DFT-r2SCAN gives Au substituting for Hg (site 2 of 3) in MgCd2Hg3Te6 (P3m1) (11.1% Au) a lattice parameter a of 4.624 angstrom, a c lattice constant of 22.52 angstrom, a ⟨d⟩ from the doped site to its 4 NNs of 2.734 angstrom and a ΔV/V (per-atom volumes) of -1.104 %. DFT (LDA) gives an ultrathin sheet of monoclinic BiNbS$_2$Se$_2$ (Pm) (1 layer) an E$_{vac}$ − E$_{CBM}$ of 5.5 eV. DFT-PBEsol gives a CuPt-ordered InAlP$_2$(11-20) slab (R3m) (4.0 Å film) (remark: doubtful: it includes the strain energy of another functional's geometry) an E$_{surf}$ of 0.6 J m⁻². r2SCAN+rVV10 predicts that an ultrathin sheet of monoclinic ZrSn$_2$Se$_6$ (C2/m) (1 layer) has an E$_{vac}$ − E$_{CBM}$ of 5.7 eV. DFT-PBE predicts that a trigonal Ge$_3$Si(11-20) slab (P3m1) (10.0 Å film, hydrogen-capped) has a slab thickness between the outermost non-H nuclei of 8.018 angstrom and a d$_{min}$ (non-H atoms only) of 2.414 angstrom. DFT-r2SCAN predicts that an ultrathin sheet of Al$_3$In$_2$GaSe$_6$ (remark: doubtful: it includes the strain energy of another functional's geometry) has a ΔE$_f$ of -0.8 eV per atom. PET-OMAD-S+D3(BJ) (machine-learned potential) gives BiSb3Se2TeS3 (Cm) a Hill-averaged shear modulus G$_H$ of 26.43 GPa, an E$_{Hill}$ of 66.76 GPa, a maximum zone-centre phonon frequency ω$_{max}$ of the modelled cell of 270.1 cm-1, an energy of mixing ΔE$_{mix}$ (reference states: BiSb$_3$Se$_2$Te$_4$ and BiSb$_3$Se$_2$S$_4$, both in space group Cm) of 35.91 meV atom⁻¹ and a ν (Hill average) of 0.263. DFT-PBEsol predicts that hexagonal CaCdPb (P-62m) has a volume of 27 Å^3/atom.